Calculated properties

Cu (copper) (Fm-3m, No. 225), ordered alloy formed by replacing 1 out of every 16 Cu atoms with Bi, neutral Cu15Bi cell of space group Im-3m, uniaxial tension along [110], other stress components relaxed / DFT (r2SCAN) / deformation energy ΔE at 8.1% strain in tension: 15.5 meV/atom / deformation energy ΔE at 8.8% strain in tension: 17.1 meV/atom / deformation energy ΔE at 10% strain in tension: 19.7 meV/atom